Simulation summary

N DB with two Si back bonds and one Ga back bond near the Si$_{3}$N$_{4}$/Al$_{0.25}$Ga$_{0.75}$N interfaces on the polar faces, 1.5 Å into the amorphous Si3N4 from interface 1, the metal face, (0001), of Al0.25Ga0.75N against Si3N4, total charge 0, reaction: N-H → bare N + H on a nearby anion by HSE06 + transition-state theory with a kT/h prefactor (remark: one path at one site in one model; not checked against measurements) → log10(k$_{f}$/s⁻¹) with zero-point energy correction at 125 °C 9.8, log10(k$_{f}$/s⁻¹) with zero-point energy correction at 400 °C 11.3
missing O atom near the interface of Al-doped HfO$_{2}$/SiO$_{2}$ on an Si(001) substrate, 0.2 Å into the amorphous HfO2 from interface 3, the second interface of SiO2 with HfO2, total charge +1, reaction: H in the O vacancy → the vacancy + H on a nearby anion by HISS + transition-state theory with a kT/h prefactor (remark: one path at one site in one model; an end point may not be fully relaxed; more than one step, with one saddle converged; not checked against measurements) → log10(k$_{f}$/s⁻¹) with zero-point energy correction at 125 °C -14.6, log10(k$_{f}$/s⁻¹) with zero-point energy correction at 400 °C -3.2
single oxygen vacancy near the interface between (100)-oriented orthorhombic HfO$_{2}$ and the amorphous SiO$_{2}$ beneath it, 1.8 Å into the orthorhombic HfO2 from interface 2, total charge +1, reaction: H in the O vacancy → the vacancy + H on a nearby anion by HISS + transition-state theory with a kT/h prefactor (remark: one path at one site in one model; not checked against measurements) → log10(k$_{f}$/s⁻¹) with zero-point energy correction at 125 °C -19.2, log10(k$_{f}$/s⁻¹) with zero-point energy correction at 400 °C -5.9, log10 of the ZPE-corrected reverse rate constant in s⁻¹ at 125 °C 0.8, log10 of the ZPE-corrected reverse rate constant in s⁻¹ at 400 °C 6.0
Si₂Ge≡Ge• centre near the SiO$_{2}$/relaxed Si$_{0.5}$Ge$_{0.5}$(001) interface, 0.5 Å into the Si0.5Ge0.5 from interface 2, total charge +1, reaction: Ge-H + H in a bond of the channel → bare Ge + H2 by HSE06 + transition-state theory with a kT/h prefactor (remark: one path at one site in one model; the reactants have a lower arrangement; this method missed its lab check) → log10(k$_{f}$/s⁻¹) with zero-point energy correction at 125 °C 2.0, log10(k$_{f}$/s⁻¹) with zero-point energy correction at 400 °C 6.7
regular Ge-O bond near the HfO$_{2}$/Ge(001) interface, 0.0 Å into the Ge from interface 1, the upper (001) face of Ge against HfO2, total charge 0, reaction: Ge-O + H2 → Ge-H + H-O by HISS + transition-state theory with a kT/h prefactor (remark: one path at one site in one model; the bonds that change differ from those named; an end point may not be fully relaxed; the path dips below its start; not checked against measurements) → log10(k$_{f}$/s⁻¹) with zero-point energy correction at 125 °C -10.3, log10(k$_{f}$/s⁻¹) with zero-point energy correction at 400 °C -0.6
O vacancy near where SiO$_{2}$ meets the (11-20) face of 4H-SiC, 1.2 Å into the amorphous SiO2 from interface 1, total charge 0, reaction: Si-Si + H2 → Si-H + H-Si by HSE06 + transition-state theory with a kT/h prefactor (remark: one path at one site in one model; not checked against measurements) → log10(k$_{f}$/s⁻¹) with zero-point energy correction at 125 °C -7.8, log10(k$_{f}$/s⁻¹) with zero-point energy correction at 400 °C 0.9, log10 of the ZPE-corrected reverse rate constant in s⁻¹ at 125 °C -13.6, log10 of the ZPE-corrected reverse rate constant in s⁻¹ at 400 °C -2.5
SiO$_{2}$/Si(001) (model 2), Si dangling bond (backed by three Si, a model of the Pb1 centre) near the interface, 1.1 Å into the Si from interface 2, total charge 0, reaction: Si• + H2O → Si-OH + H by r2SCAN+rVV10 + transition-state theory with a kT/h prefactor (remark: one path at one site in one model; the released atom ends up bonded, not free; not checked against measurements) → log10(k$_{f}$/s⁻¹) with zero-point energy correction at 125 °C 5.0, log10(k$_{f}$/s⁻¹) with zero-point energy correction at 400 °C 8.5, log10 of the ZPE-corrected reverse rate constant in s⁻¹ at 125 °C 4.9, log10 of the ZPE-corrected reverse rate constant in s⁻¹ at 400 °C 8.4
•O=Al2 center near the interface of a-Al$_{2}$O$_{3}$ with single-layer WSe$_{2}$, 1.3 Å into the amorphous Al2O3 from interface 1, total charge 0, reaction: O-H + H′2 → O-H′ + HH′ by r2SCAN+rVV10 + transition-state theory with a kT/h prefactor (remark: one path at one site in one model; not checked against measurements) → log10(k$_{f}$/s⁻¹) with zero-point energy correction at 125 °C 4.3, log10(k$_{f}$/s⁻¹) with zero-point energy correction at 400 °C 8.1, log10 of the ZPE-corrected reverse rate constant in s⁻¹ at 125 °C 4.3, log10 of the ZPE-corrected reverse rate constant in s⁻¹ at 400 °C 8.1